DFT results

- hafnium zirconium oxide (HfZrO$_{4}$) in #88, Y$_\text{Zr}$, 1 in 4: r2SCAN substitution energy 2.47 eV
- sodium iron arsenide (NaFeAs) in #129, W$_\text{Na}$, 1 in 8: WC (remark: doubtful: it includes the strain energy of another functional's geometry) substitution energy 2.32 eV
- layered hexagonal ScN, Sb$_\text{N}$, 1 in 16: PBE substitution energy 7.31 eV
- HfZrMo$_{4}$ intermetallic in #216, Ta$_\text{Zr}$, 1 in 4: PET-OMAD-S (machine-learned potential) substitution energy 0.47 eV
- hafnium titanium carbide (HfTiC$_{2}$) in #166, O$_\text{C}$, 1 in 14: PBE substitution energy -4.23 eV
- AlB2-type NbB$_{2}$, Ta$_\text{Nb}$, under +1.2% of biaxial strain in the (0001) plane, 1 in 8: TPSS (remark: doubtful: it includes the strain energy of another functional's geometry) substitution energy 0.09 eV
- scandium gallium aluminum oxide (Sc$_{2}$GaAlO$_{6}$) in #146, Sn$_\text{Ga}$, 1 in 4: PBE substitution energy 2.47 eV
- Zn4SnSiO8 in I-4, In substituting for Zn, 1 in 8: PBEsol substitution energy 0.80 eV
- TiMoCo intermetallic in #46, Zn$_\text{Co}$, 1 in 8: PBEsol substitution energy 0.92 eV
- magnesium cadmium zinc oxide (Mg$_{2}$CdZn$_{3}$O$_{6}$) in #156, P$_\text{O}$ (site 5 of 6), 1 in 18: LDA (remark: doubtful: it includes the strain energy of another functional's geometry) substitution energy 4.59 eV
- Sr2HfSnO6 in I4/m, Al substituting for Sn, 1 in 4: PET-MAD-S 1.6+D3(BJ) (machine-learned potential) substitution energy -1.84 eV
- BiSbSe2Te in Cm, Cl substituting for Se (site 1 of 4), 1 in 12: LDA (remark: doubtful: it includes the strain energy of another functional's geometry) substitution energy -0.39 eV
- indium gallium phosphide (InGa$_{2}$P$_{3}$) in #8, Sn$_\text{P}$ (next to 3 Ga and 1 In), under -3.6% of biaxial strain in the (11-20) plane ({110} on the underlying cubic axes), 1 in 12: r2SCAN substitution energy 2.27 eV
- zinc blende AlP in #216, S$_\text{P}$, 1 in 27: PBE substitution energy 0.28 eV
- In$_{2}$TeSe in #186, Cd$_\text{In}$ (next to 1 In and 3 Se), 1 in 16: r2SCAN+D3(BJ) substitution energy 0.64 eV
- potassium tantalum niobium oxide (K$_{2}$TaNbO$_{6}$) in #160, Zr$_\text{Nb}$, 1 in 4: r2SCAN+rVV10 (remark: doubtful: it includes the strain energy of another functional's geometry) substitution energy 0.50 eV
- AlAsN$_{2}$O in #9, Hg$_\text{Al}$, 1 in 6: PET-OMat-S (machine-learned potential) substitution energy 7.11 eV
- barium strontium hafnium oxide (BaSr$_{2}$Hf$_{3}$O$_{9}$) in #123, P$_\text{O}$ (site 2 of 4), 1 in 18: PBEsol substitution energy 7.34 eV
- Y2Ni2SiTe in R3m, Hf substituting for Y (site 1 of 2), 1 in 8: rev-vdW-DF2 substitution energy 0.47 eV
- TiTaC2 in R-3m, V substituting for Ta, 1 in 8: PBE (remark: doubtful: it includes the strain energy of another functional's geometry) substitution energy 0.55 eV
- W3Se5S, Sb substituting for Se (site 2 of 3) in a sheet, 1 in 20: BLYP (remark: doubtful: it includes the strain energy of another functional's geometry) substitution energy 2.05 eV
- platinum nickel silicide (Pt$_{3}$NiSi$_{4}$) in #6, Al$_\text{Si}$ (next to 2 Ni and 4 Pt), 1 in 16: PBEsol substitution energy -0.58 eV
- In$_{6}$Ga$_{6}$TeS$_{2}$Se$_{9}$ in #157, Sb$_\text{Se}$ (site 1 of 4), 1 in 9: PBE+D3(BJ) substitution energy 2.07 eV
- rutile GeO$_{2}$ in #136, Bi$_\text{Ge}$, 1 in 8: SevenNet-0 (machine-learned potential) substitution energy 3.56 eV